Computed values

low-density amorphous InGaZnO$_4$ (5.53 g/cm³), O atom (neighbours Ga at 1.88 Å (which has 4 O), Ga at 1.91 Å (4 O), Zn at 2.06 Å (4 O), Zn at 2.40 Å (4 O); 2.29 Å from the defect) at an O vacancy (charge 0; the missing O was bonded to 1 In, 1 Ga and 1 Zn; nearest metals Zn at 2.2 Å, In at 2.2 Å, Ga at 2.6 Å, Zn at 3.2 Å and Zn at 3.3 Å), 1 eV broadening applied, energy calibrant: measured ZnO peak | r2SCAN with a full core hole (remark: such values missed their lab check; a learned potential made the glass; it may ionize in a larger cell) | onset of the O K-edge absorption (where the cross-section reaches 0.25 Mb): 532.68 eV | centroid of the O K-edge absorption (over 528 to 548 eV): 538.32 eV | peak energy of the O K-edge absorption (1st of 2 peaks): 534.5 eV | peak energy of the O K-edge absorption (2nd of 2 peaks): 546.3 eV